Simulation summary

Crystal, Space group, Case, Functional, Remark, Result
monoclinic TiNbCo4, C2/m, "neutral Nb vacancy (VNb), 36-atom supercell, elemental reference states", r2SCAN meta-GGA, doubtful: it includes the strain energy of another functional's geometry, E_f 2.2 eV
orthorhombic ordered Sc2Te0.75Se0.25, Amm2, -, PET-OMat-S (machine-learned potential), -, transverse wave speed cT in a polycrystalline solid 2.631 km s⁻¹; θD from elastic constants 311.1 K
SnTeS4, Pmn21, "sheet, 3 layers", HISS, -, computed bandgap 1.5 eV
cubic CsRbLiCdF6, F-43m, -, DFT-LDA, -, V/N 14 Å^3/atom
tetragonal Na4SnSe4(001) surface, P-421c, 14.5 Å thick layer, WC, doubtful: it includes the strain energy of another functional's geometry, specific surface energy 0.4 J m⁻²
tetragonal LiYS2(100) surface, I41/amd, 10.8 Å thick layer, r2SCAN meta-GGA, -, specific surface energy 0.5 J m⁻²
rhombohedral Sc3Hf5N8, R-3m, "neutral Hf antisite on the Sc site (HfSc), simulation box of 32 atoms", r2SCAN meta-GGA, -, mean radial shift ⟨Δr⟩ of the defect's first neighbours (negative if inward) -0.012 Å; maximum change in position of a host atom 0.016 Å
TaWMo4Al2, R-3m, -, r2SCAN meta-GGA, -, a-axis length 4.457 Å; c lattice constant 21.85 Å
rock salt indium monotelluride, -, "In-site Pt (PtIn), 1/16 substitution", vdW-DF-C09, doubtful: it includes the strain energy of another functional's geometry, substitution energy E_sub 0.7 eV
Au3Ge2, P-1, -, DFT-LDA, doubtful: it includes the strain energy of another functional's geometry, formation enthalpy 0.1 eV/atom
monoclinic Sr3PdCu, P21/m, -, DFT (PBEsol), -, N(E) within ~0.2 eV of EF 0.572 states/eV per atom; shear modulus (VRH average) 13.06 GPa; polycrystalline Young's modulus (Hill) 33.27 GPa; ν_VRH 0.274; longitudinal wave velocity of the polycrystalline aggregate 3.044 km s⁻¹; transverse wave speed cT in a polycrystalline solid 1.698 km s⁻¹
tetragonal RhCoNiAl3, P4mm, -, MACE-MPA-0 (machine-learned potential), -, shear modulus (VRH average) 94.34 GPa; polycrystalline Young's modulus (Hill) 242.2 GPa; single-crystal elastic constant C11 280.5 GPa; single-crystal elastic constant C12 141.5 GPa; single-crystal elastic constant C13 140.8 GPa; single-crystal elastic constant C33 270.1 GPa
tetragonal Ti2MoNi(110) surface, P4/mmm, 6.6 Å thick layer, optB88-vdW, -, vacuum work function 4.0 eV
orthorhombic Ta2Nb3Pt, Cmmm, -, DFT (PBEsol), -, N(E) within ~0.4 eV of EF 0.882 states/eV per atom
cubic NbPtCu4, F-43m, "neutral Pt vacancy (VPt), 24-atom supercell, elemental reference states", HSE06 hybrid DFT, doubtful: it includes the strain energy of another functional's geometry, E_f 4.1 eV
tetragonal Ti5Te4, I4/m, "Ti-site Co (CoTi) (12-fold site), dopant: Co, 6.67%", PBEsol+DMFT, -, long-time d-shell moment in the paramagnet (maximum over sites) 1.505 Bohr magnetons; largest instantaneous d-shell magnetic moment 1.791 Bohr magnetons
tetragonal La2Sc2Sb2P(100) surface, I4/mmm, 9.6 Å thick layer, r2SCAN meta-GGA, -, nearest-neighbor distance averaged over all atoms 2.745 Å; film thickness measured between the outermost atomic centers 8.027 Å; min. internuclear distance 2.424 Å
rhombohedral Hf2CSn, R-3m, "Hf-site Zr (ZrHf), 1/14 substitution", r2SCAN meta-GGA, -, N(E) within ~0.4 eV of EF 0.428 states/eV per atom
tetragonal Ir5CoAl4(110) surface, P4/mmm, 4.2 Å thick layer, PBEsol+DMFT, -, long-time d-shell moment in the paramagnet (maximum over sites) 1.441 Bohr magnetons; largest instantaneous d-shell magnetic moment 1.843 Bohr magnetons; mass enhancement m*/m 2.891
hexagonal HfZr5N6, P-6m2, "neutral Hf vacancy (VHf), simulation box of 48 atoms", HSE06 hybrid DFT, -, N(E) within ~0.4 eV of EF 0.213 states/eV per atom
tetragonal Ti2NiSi2, P4/mbm, -, DFT-LDA, doubtful: it includes the strain energy of another functional's geometry, formation enthalpy -0.8 eV/atom
cubic Ta3Ru, Pm-3n, "Ru-site Mn (MnRu), 1/8 substitution", AM05, -, N(E) within ~0.4 eV of EF 0.671 states/eV per atom
trigonal CaTlSbCl6, P312, "neutral interstitial Kr (Kr_i), simulation box of 27 atoms", DFT (PBEsol), -, computed largest Eg near the Fermi energy 3.054 eV; computed ε(lowest unoccupied) − ε(highest occupied) 3.054 eV
monoclinic ZnSi3O7, Cc, "neutral Zn vacancy (VZn), simulation box of 44 atoms", HSE06 hybrid DFT, "doubtful: the moment doesn't fit the electron count, so bands are partly filled on this k-mesh", computed largest Eg near the Fermi energy 3.684 eV; computed ε(lowest unoccupied) − ε(highest occupied) 0.000 eV; total magnetic moment per cell 0.989 Bohr magnetons; largest single-site spin moment (m_max) 0.715 Bohr magnetons
hexagonal MgSn5(10-10) surface, P-62m, 4.9 Å thick layer, BEEF-vdW, -, vacuum work function 4.3 eV
cubic HfRu2Ge(110) surface, Fm-3m, 8.8 Å thick layer, MS1, -, computed bandgap 0.0 eV
MnTe4, P4/mcc, -, rev-vdW-DF2, not the ground state, N(E) within ~0.4 eV of EF 0.646 states/eV per atom; electron spin polarization in an energy window around EF 41.86 %; largest single-site spin moment (m_max) 3.092 Bohr magnetons
BaAuBiSe3, P21/m, "(010) surface, 4.2 Å film", PET-OMAD-S (machine-learned potential), "doubtful: the cells may differ in a second way, such as a distortion that only some of them made, so their differences needn't come from the stated change", specific surface energy 0.4 J m⁻²
full-Heusler YPd2Sn(110) surface, -, 7.1 Å thick layer, WC, -, N(E) within ~0.2 eV of EF 0.387 states/eV per atom
Ca7MgC16, Fmmm, -, DFT-LDA, doubtful: it includes the strain energy of another functional's geometry, mixing enthalpy with respect to P42/mnm MgC2 and P42/mnm CaC2 4.798 meV per atom
YCuS2, P212121, "(001) surface, 18.5 Å film", HSE06 hybrid DFT, -, computed bandgap 2.1 eV
SrCaIn2Al2Se8, P422, -, r2SCAN meta-GGA, -, V/N 28 Å^3/atom